DFT results

Rh2TiSi in I4/mmm, #139
functional: HSE06 hybrid DFT
theoretical band gap: 0.0 eV

Zr3As2, (001) film, about 10 Å thick
functional: HSE06 hybrid DFT
theoretical band gap: 0.0 eV

NiMoSi in Pnma, #62, (001)-oriented surface, 10.4 Å slab
functional: HSE06 hybrid DFT
theoretical band gap: 0.0 eV

Cs3SO4F in P-43m, #215
functional: DD-PBE0
theoretical band gap: 8.5 eV